Simulation summary

orthorhombic CsAgCl2 (Cmcm), (001) surface, 11.1 Å thick film by DFT (r2SCAN) → valence band maximum below the vacuum level 5.67 eV
tetragonal Sc3CoIn2 (P4/mmm) by mBEEF → DOS within ~0.4 eV of EF 0.450 states/eV per atom, spin polarization near EF -12.91 %, highest spin magnetic moment among all atomic sites 1.437 Bohr magnetons
Ga2TeS, Cd substituting for Ga (next to 1 Ga, 1 S and 2 Te) in a sheet, 1 in 16 by DFT (PBEsol) (remark: doubtful) → WF 5.37 eV
monoclinic BaSr4Ca8 (C2/m), (110) surface, 10.3 Å thick film by r2SCAN+SOC (remark: doubtful: it includes the strain energy of another functional's geometry) → specific surface energy 0.51 J m-2
Au2CuSn3 (Cmcm) by DFT (r2SCAN) → ΔEf -0.07 eV/atom
monoclinic InAl2N2P (Cm), neutral N vacancy defect (Vac_N) (site 3 of 4), 36 atoms/cell by hybrid DFT (HSE06) → calculated largest Eg near the Fermi energy 1.082 eV, calculated occupied-unoccupied gap 0.000 eV
BaRhIn2, thin (001)-oriented layer, thickness ~8 Å, Al replacing the outermost In atoms by hybrid DFT (HSE06) → calculated band gap Eg 0.00 eV
CrN (I4/mmm), Co substituting for Cr, 1 in 16 by DFT (PBEsol) → DOS within ~0.4 eV of EF 0.786 states/eV per atom, spin polarization near EF 9.13 %, net magnetic moment of the simulation cell (spin only) 1.291 Bohr magnetons, highest spin magnetic moment among all atomic sites 2.015 Bohr magnetons
Na2CdSnS4 (I-4), (100) surface, 9.7 Å film by hybrid DFT (HSE06) → calculated lowest direct bandgap 3.113 eV
monoclinic Au4Ag2Li2Cd (C2/m) by hybrid DFT (HSE06) → ΔEf -0.29 eV/atom
Cd2SnBr6 (C2/m), sheet, 2 layers by optB86b-vdW → valence band maximum below the vacuum level 6.45 eV
monoclinic HgWO4 (mercury tungstate) (C2/c), Al dopant on a Hg site (Al_Hg), 1/4 substitution by r2SCAN+D3(BJ) → calculated largest Eg near the Fermi energy 2.626 eV, calculated occupied-unoccupied gap 0.000 eV
TiIrSi (P31m) by SOGGA11 → DOS within ~0.4 eV of EF 0.663 states/eV per atom
Nb2Pt2SeS3Te4, sheet by DFT (PBEsol) → ΔEf -0.46 eV/atom
hexagonal NbMnAs (P-62m), (10-10) surface, 11.1 Å thick film by hybrid DFT (HSE06) (remark: not the ground state) → magnetic moment per atom 1.09 μB per atom
tetragonal Hg2MgZnSe4 (I-4) by DFT (r2SCAN) → V/N 26.9 Å³/atom
rhombohedral MgPtO3 (R3c), (11-20) surface, 10.3 Å thick film by DFT (r2SCAN) → valence band maximum below the vacuum level 6.25 eV
tetragonal USbSe (P4/nmm), (100) surface, 10.2 Å thick film by DFT (PBEsol) → DOS within ~0.2 eV of EF 2.114 states/eV per atom, spin polarization near EF 89.52 %
FeIr2Rh (I-4m2) by DFT (r2SCAN) → ΔEf -0.11 eV/atom
tetragonal V3Cr2Ru (P4/mmm), (101) surface, 5.5 Å thick film by HSEsol → calculated band gap Eg 0.00 eV
L12 FePd3 (Pm-3m), (311) surface, 5.8 Å thick film by MEAM (force field) → specific surface energy 2.03 J m-2
monoclinic Ti4TaNb3C8 (C2/m), neutral antisite Nb on the Ti sublattice (Nb_Ti) (site 2 of 2), 48 atoms/cell by DFT (r2SCAN) → mean outward displacement of first-shell atoms from the defect site 0.023 Å, maximum host-atom displacement Δr_max 0.027 Å
tetragonal RbLiBr2 (P4/nmm), (100) surface, 10.0 Å thick film by TASK → valence band maximum below the vacuum level 6.64 eV
monoclinic Ca3Pt4Si2 (C2/m), (010) surface, 8.5 Å thick film by DFT (r2SCAN) → specific surface energy 1.16 J m-2
trigonal Ag2IrF6 (P-31m), Pb dopant on an Ag site (Pb_Ag), 25% Pb doping by DFT (LDA) → DOS within ~0.4 eV of EF 0.742 states/eV per atom, spin polarization near EF -12.52 %, net magnetic moment of the simulation cell (spin only) 0.706 Bohr magnetons, highest spin magnetic moment among all atomic sites 0.159 Bohr magnetons
MgMnPd14 (P4/mmm), neutral Pd vacancy (site 2 of 5), 32-atom cell by PBEsol+DMFT → largest lasting magnetic moment of any d shell in the paramagnetic regime 4.167 Bohr magnetons, max. d-shell μ_inst 4.240 Bohr magnetons
CuClI (P-1) by hybrid DFT (HSE06) → calculated band gap Eg 0.00 eV
trigonal Ru2Co4Cu (P3m1), Al dopant on a Co site (Al_Co) (site 6 of 8), 12.5% Al doping by vdW-DF → DOS within ~0.4 eV of EF 1.034 states/eV per atom, spin polarization near EF -29.42 %, net magnetic moment of the simulation cell (spin only) 10.02 Bohr magnetons, highest spin magnetic moment among all atomic sites 1.649 Bohr magnetons
Fe4Co2PtNi (P4/mmm), neutral H interstitial, 32-atom cell by DFT (PBEsol) → DOS within ~0.4 eV of EF 1.133 states/eV per atom, spin polarization near EF -24.17 %, net magnetic moment of the simulation cell (spin only) 56.93 Bohr magnetons, highest spin magnetic moment among all atomic sites 2.633 Bohr magnetons
bridgmanite (magnesium metasilicate), As dopant on a Mg site (As_Mg), 1/8 substitution by hybrid DFT (HSE06) → calculated largest Eg near the Fermi energy 2.669 eV, calculated occupied-unoccupied gap 2.382 eV, net magnetic moment of the simulation cell (spin only) 1 Bohr magnetons, highest spin magnetic moment among all atomic sites 0.287 Bohr magnetons; vs experiment: undoped MgSiO3 (enstatite, Pbca): band gap 8.8 eV (300 K, normal-incidence specular reflectance)
orthorhombic Mn2CoAl2B2 (Cmmm), (100) surface, 7.1 Å thick film by PBEsol+DMFT → largest lasting magnetic moment of any d shell in the paramagnetic regime 3.098 Bohr magnetons, max. d-shell μ_inst 3.355 Bohr magnetons
PdNi4Cu4 (I4/mmm), (001) surface, 3.5 Å film by HSEsol (remark: doubtful: it includes the strain energy of another functional's geometry) → specific surface energy 1.60 J m-2